DFT results

| crystal | symmetry | system | theory | remark | result |
|---|---|---|---|---|---|
| As1 Ga1 | F-43m | (111)[11-2] shear superimposed on a constant hydrostatic tensile stress of 2 GPa, other stress components relaxed, stress and strain relative to the hydrostatic state | DFT-r2SCAN | - | true shear stress (at 42% shear strain) 6.57 GPa; true shear stress (at 45.5% shear strain) 6.55 GPa; true shear stress (at 49% shear strain) 6.46 GPa; true shear stress (at 52.5% shear strain) 6.33 GPa |
| Al1 Ni1 | Pm-3m | pure shear stress on the (110) plane in the [1-11] direction | RPBE | - | true shear stress (at 21% shear strain) 6.41 GPa; true shear stress (at 24.5% shear strain) 7.11 GPa; true shear stress (at 28% shear strain) 7.70 GPa; true shear stress (at 31.5% shear strain) 7.99 GPa; true shear stress (at 35% shear strain) 8.10 GPa; true shear stress (at 36.8% shear strain) 7.95 GPa |
| Si | Fd-3m | ordered alloy with Mg substituting for 1 of 16 Si atoms, Si15Mg (F-43m), uncharged cell, pure shear stress on (111) along [11-2], other stresses zero | RPBE | - | true shear stress (at 21% shear strain) 4.61 GPa; true shear stress (at 24.5% shear strain) 4.96 GPa; true shear stress (at 26.2% shear strain) 5.06 GPa; true shear stress (at 28% shear strain) 5.05 GPa; true shear stress (at 31.5% shear strain) 4.84 GPa |
| Ta | Im-3m | (112)[-1-11] shear superimposed on a constant hydrostatic tensile stress of 2 GPa, other stress components relaxed, stress and strain relative to the hydrostatic state | RPBE | - | true shear stress (at 1.4% shear strain) 0.70 GPa; true shear stress (at 3.5% shear strain) 1.77 GPa; true shear stress (at 7% shear strain) 3.45 GPa; true shear stress (at 10.5% shear strain) 4.73 GPa; true shear stress (at 14% shear strain) 5.40 GPa |
| Pd | Fm-3m | pure shear stress on the (111) plane in the [11-2] direction | DFT-r2SCAN | a lower, probably false magnetic state was set aside | true shear stress (at 17.5% shear strain) 1.77 GPa; true shear stress (at 18.4% shear strain) 1.81 GPa; true shear stress (at 19.2% shear strain) 1.82 GPa; true shear stress (at 21% shear strain) 1.81 GPa; true shear stress (at 24.5% shear strain) 1.49 GPa |
| B2 Zr1 | P6/mmm | structure type AlB2, shear plane (10-11), shear direction [-12-10], other σij = 0 | DFT-PBEsol | - | true shear stress (at 21% shear strain) 43.8 GPa; true shear stress (at 24.5% shear strain) 46.8 GPa; true shear stress (at 26.5% shear strain) 47.4 GPa; true shear stress (at 28% shear strain) 47.2 GPa; true shear stress (at 28.9% shear strain) 46.5 GPa; true shear stress (at 29.8% shear strain) 45.1 GPa |
| N1 Ta1 | Fm-3m | pure shear stress on the (001) plane in the [110] direction | RPBE | in r2SCAN the structure is unstable, or nearly so, even before it's strained | true shear stress (at 1.4% shear strain) 0.65 GPa; true shear stress (at 3.5% shear strain) 1.72 GPa; true shear stress (at 7% shear strain) 3.95 GPa; true shear stress (at 10.5% shear strain) 5.84 GPa; true shear stress (at 14% shear strain) 7.54 GPa; true shear stress (at 15.8% shear strain) 8.00 GPa |
| Ga1 N1 | P63mc | ordered alloy with Al substituting for 1 of 4 Ga atoms, WZ, Ga3AlN4 cell, P3m1, net charge 0, full Al (0001) planes, pure shear on the (10-10)[-12-10] slip system, other σij relaxed | RPBE | - | true shear stress (at 21% shear strain) 17.4 GPa; true shear stress (at 24.5% shear strain) 18.5 GPa; true shear stress (at 28% shear strain) 18.7 GPa; true shear stress (at 31.5% shear strain) 18.2 GPa |
| O1 Zn1 | P63mc | B4 structure, fully relaxed (pure) shear in the (11-20)[0001] system | DFT-r2SCAN | - | true shear stress (at 1.4% shear strain) 0.55 GPa; true shear stress (at 3.5% shear strain) 1.35 GPa; true shear stress (at 7% shear strain) 2.67 GPa; true shear stress (at 10.5% shear strain) 3.99 GPa; true shear stress (at 14% shear strain) 5.33 GPa; true shear stress (at 17.5% shear strain) 6.66 GPa |
| Rh | Fm-3m | pure shear stress on the (111) plane in the [1-10] direction | DFT-r2SCAN | - | true shear stress (at 17.5% shear strain) 13.6 GPa |
| Al2 O3 | R-3c | corundum phase, relaxed shear deformation on the (0001) plane in the [2-1-10] direction | RPBE | - | true shear stress (at 1.4% shear strain) 1.67 GPa; true shear stress (at 3.5% shear strain) 4.13 GPa; true shear stress (at 7% shear strain) 7.99 GPa; true shear stress (at 10.5% shear strain) 11.2 GPa; true shear stress (at 14% shear strain) 13.5 GPa; true shear stress (at 16.1% shear strain) 14.1 GPa |
| Ti | P63/mmc | in shear on (10-10) along [-12-10], other stresses relaxed | RPBE | in r2SCAN the structure is unstable, or nearly so, even before it's strained; sensitive to the electronic smearing | true shear stress (at 1.4% shear strain) 0.63 GPa; true shear stress (at 3.5% shear strain) 1.52 GPa; true shear stress (at 7% shear strain) 2.79 GPa; true shear stress (at 8.8% shear strain) 3.15 GPa; true shear stress (at 10.5% shear strain) 3.17 GPa; true shear stress (at 11.4% shear strain) 3.12 GPa |
| Fe | Im-3m | pure shear stress on the (110) plane in the [1-10] direction | RPBE | functionals differ widely for this metal | true shear stress (at 1.4% shear strain) 0.83 GPa; true shear stress (at 3.5% shear strain) 1.99 GPa; true shear stress (at 7% shear strain) 3.59 GPa; true shear stress (at 10.5% shear strain) 5.11 GPa; true shear stress (at 14% shear strain) 6.43 GPa; true shear stress (at 15.8% shear strain) 6.85 GPa |
| Si2 W1 | I4/mmm | C11b-type, pure shear on (110) along [1-11] (other stresses relaxed) with a constant 2 GPa hydrostatic tensile preload, stress and strain zeroed at the preload | DFT-r2SCAN | - | true shear stress (at 21% shear strain) 29.3 GPa; true shear stress (at 24.5% shear strain) 29.9 GPa; true shear stress (at 28% shear strain) 29.0 GPa |
| Mo1 Si2 | I4/mmm | C11b-type, pure shear on (110) along [1-11] (other stresses relaxed) with a constant 2 GPa hydrostatic tensile preload, stress and strain zeroed at the preload | RPBE | - | true shear stress (at 1.4% shear strain) 2.39 GPa; true shear stress (at 3.5% shear strain) 5.93 GPa; true shear stress (at 7% shear strain) 11.5 GPa; true shear stress (at 10.5% shear strain) 16.4 GPa; true shear stress (at 14% shear strain) 20.5 GPa; true shear stress (at 17.5% shear strain) 23.6 GPa |
| Ru | P63/mmc | pure shear stress on the (10-10) plane in the [0001] direction | RPBE | - | true shear stress (at 1.4% shear strain) 2.50 GPa; true shear stress (at 3.5% shear strain) 6.17 GPa; true shear stress (at 7% shear strain) 11.8 GPa; true shear stress (at 10.5% shear strain) 15.5 GPa; true shear stress (at 12.2% shear strain) 16.5 GPa; true shear stress (at 13.4% shear strain) 16.9 GPa |